{"compound": "NaCa₂PuF₈", "space_group": "I4/mmm, no. 139", "method": "r²SCAN+U", "heat of formation [eV atom⁻¹]": -4.03}